Computed values

tetragonal CoMn5N4 (space group P4/mmm)
functional: DFT (r2SCAN)
total magnetic moment per atom: 0.20 μB per atom

rhombohedral MgSc3CrZr3N8 (space group R-3m)
functional: DFT (r2SCAN)
remark: the magnetic order is undecided
energy of the lowest non-ferromagnetic order relative to the ferromagnetic state: -2 meV per magnetic atom

trigonal Mg2NiO3 (space group P-3m1), temperature: 300
functional: DFT (r2SCAN)
Γ_4ph/Γ_total of heat-carrying phonons at 300 K (r2SCAN, BTE): 6.4 %
phonon mean free path at 50% cumulative lattice thermal conductivity at 300 K (BTE, r2SCAN): 34.0 nm
r2SCAN isotope effect P = (κ_pure − κ_nat)/κ_nat on the lattice thermal conductivity at 300 K: 6.8 %

tetragonal Pr2BC2 (space group I4/mmm), (103) face
functional: DFT (r2SCAN)
E_vac − E_F: 3.16 eV

SmNiP (space group P63/mmc), (10-14) surface, no spin
functional: DFT (r2SCAN)
surface energy σ: 1.35 J m-2

monoclinic Ti7Pd9Sb9 (space group C2)
functional: DFT (PBEsol)
total magnetic moment per atom: 0.00 μB per atom

orthorhombic Sc3InO6 (space group Pcca)
functional: DFT (r2SCAN)
elastic shear modulus: 78 GPa
E: 205 GPa

trigonal ordered CdSe0.8S0.2 (space group P3m1)
functional: r2SCAN+rVV10
κ_L along a at 300 K (BTE, r2SCAN): 4.78 W/m·K
κ_lat,b (300 K, BTE, r2SCAN): 4.78 W/m·K
lattice thermal conductivity κ_L in the c direction at 300 K from the phonon BTE with the r2SCAN functional: 3.84 W/m·K
phonon mean free path at 50% cumulative lattice thermal conductivity at 300 K (BTE, r2SCAN): 94.0 nm
isotope-pure κ_ph at T = 300 K, averaged over directions (BTE, r2SCAN): 4.56 W/m·K
Γ_4ph/Γ_total of heat-carrying phonons at 300 K (r2SCAN, BTE): 40.7 %

γ-MgAgSb
functional: r2SCAN with the gap of HSE06, with independent particles
optical constant k of the film at 365 nm: 3.02
film refractive index at 365 nm: 4.09

Rb2PdAs2 (space group Cmcm)
functional: r2SCAN+rVV10
remark: without LO-TO splitting
highest phonon wavenumber at q = 0 (without LO–TO splitting): 288 cm⁻¹

tetragonal CsIn2Sb2 (space group I4/mmm), (105) face
functional: r2SCAN+rVV10
surface energy σ: 0.34 J m-2

rock-salt GaN (space group Fm-3m)
functional: hybrid DFT (HSE06)
calculated E_gap: 1.94 eV
lab value: GaN (P63mc): band gap = 3.39 eV (bulk)

triclinic SmAc3Be4O10 (space group P1)
functional: DFT (r2SCAN)
enthalpy of formation: -3.32 eV per atom

HgZn3Se4 (space group P-43m), temperature: 300, grain: 50
functional: r2SCAN+rVV10
phonon thermal conductivity κ_ph in the direction where it is highest, from the Boltzmann equation with r2SCAN at 300 K: 2.88 W/m·K
isotope-pure κ_ph at T = 300 K, averaged over directions (BTE, r2SCAN): 2.94 W/m·K
Γ_4ph/Γ_total of heat-carrying phonons at 300 K (r2SCAN, BTE): 24.0 %
phonon mean free path at 50% cumulative lattice thermal conductivity at 300 K (BTE, r2SCAN): 17.2 nm
κ_L along a at 300 K (BTE, r2SCAN): 2.88 W/m·K
κ_lat,b (300 K, BTE, r2SCAN): 2.88 W/m·K

K3Ni2SbO6 (space group C2/m)
functional: r2SCAN+U
V/N: 12.8 Å3/atom

Rh2B (space group P42/mnm)
functional: hybrid DFT (HSE06)
total magnetic moment per atom: 0.31 μB per atom